Simulation summary

Crystal; System; Functional; Remark; Result
amorphous indium gallium zinc oxide with an atomic ratio of In:Ga:Zn = 2:1:1; "O atom (bonded to 1 In, 1 Ga and 2 Zn; 2.36 Å from the defect) at an O vacancy (charge 0; the missing O was bonded to 2 In and 2 Zn; nearest metals In at 1.3 Å, In at 1.8 Å, Zn at 2.3 Å, Zn at 2.7 Å and Ga at 3.5 Å)"; DFT (r2SCAN); "not checked against measurements; a learned potential made the glass; includes a lasting rearrangement of the glass; with the core hole its sign may differ"; "initial-state O 1s core-level binding energy shift relative to the O average in the defect-free film 0.46 eV; change in the atom's initial-state O 1s binding energy on introducing the defect -0.12 eV"
bare RuAl (110) substrate; "surface Ru atom (bonded to 6 Al and 4 Ru, and to Zn of the adsorbate; 0.1 Å above the adsorbate-free surface's top heavy atom; one of 2 alike) beside intact adsorbed ZnMe2, 1.00 nm⁻² coverage"; RPBE ΔSCF on r2SCAN+rVV10 geometries; "its lab check passed, but had no case like this; its calibration, in a metal, may not carry over; at best metastable, as a reacted form is lower"; BE(Ru 3d5/2) relative to the Fermi edge with single-line experimental calibration 278.81 eV
amorphous SiO₂ with a surface OH density of 4.1 nm⁻²; "etch step (*O)2Si(OH)2 + H2O(g) → (*O)Si(OH)3 + *OH (H2O breaking the Si-O back bond, with a neighbouring group of the surface as the proton's relay; once the site has reacted with 1 H2O), reacting Si initially has O nearest neighbors at 1.61, 1.63, 1.63 and 1.63 Å and loses its bond to the one at 1.63 Å, 1.45 nm² cell"; HSE06-D3(BJ)//r2SCAN+rVV10 with a ωB97M-V cluster correction; "not checked against measurements; one patch of a glass that a learned potential made; one site of one small amorphous model; the surface is metastable, as it has a lower form"; "ΔE_ads prior to reaction (< 0 when bound) -0.70 eV; reaction energy from separated reactants to product -0.24 eV"
gaseous trihydrido(trimethylamine)aluminium (AlH3(NMe3)); Al atom (bonded to 3 H and N), isolated-molecule calculation; r2SCAN ΔSCF on r2SCAN+rVV10 geometries; "its lab check passed, but lacked some of these elements; its calibration, in a metal, may not carry over"; Al 2p3/2 binding energy (referenced to the vacuum level, calibrated to one measured line) 78.48 eV